Calculated properties

Calculations on scandium monotelluride (P6_3/mmc) with PBEsol yield a formation energy from the elements of -1.22 eV per atom.
With r²SCAN+U, we obtain for Sr2FeUO6 (P21/c) a shear elastic modulus of 65 GPa and an elastic modulus of 171 GPa.